Computed values

formula	space group	case	theory	result
S₃W	Pm-3m	+2.4% biaxial strain in the (111) plane	r2SCAN	lattice parameter a 4.698 angstrom; ρ_calc 4.492 g cm⁻³; mean nearest-neighbour distance 2.349 angstrom; d_min(W–first shell) 2.349 angstrom; longest W–X distance (X = first-shell neighbor) 2.349 angstrom; (111) out-of-plane strain -2.841 %
ZrTaTi2Si4	Cmmm	-	PBEsol	lattice parameter a 7.347 angstrom; cell parameter along the b axis 8.933 angstrom; lattice parameter c 3.754 angstrom; ρ_calc 6.473 g cm⁻³; mean nearest-neighbour distance 2.618 angstrom